DFT results

We ran r2SCAN on intermetallic Ti2Al5 [No. 12] and found that its mean bond length between the Ti site and its 12 nearest neighbours is 2.830 Å.